First-principles data

formula & system & theory & remark & mean energy of the majority-spin Mn d level in the valence band above the valence band edge [eV] & bottom of the majority-spin Mn d level in the valence band (above the valence band edge) [eV] & maximum energy of the majority-spin Mn d level in the valence band, relative to the valence band maximum [eV] & filling of the majority-spin Mn d level in the valence band [%] & share on Mn of the majority-spin Mn d level in the valence band [%] \\
\hline
SiGe (F-43m) with Mn on 6.25% of the Ge sites (1.5×10²¹ cm⁻³) & ordered alloy, periodic array of neutral dopants, at the undoped r2SCAN lattice, no spin-orbit coupling & r²SCAN & not checked against measurements; its carriers are neither clearly free nor bound; the valence band edge is ill-defined & -0.030 & -0.25 & 0.39 & 61 & 32 \\